First-principles data

Task: estimate the DFT (PBE) result for LiMn2O4 [Fd-3m, no. 227].
Answer: site magnetic moment (max.) 2.95 μB and magnetic polarization J 1.14 T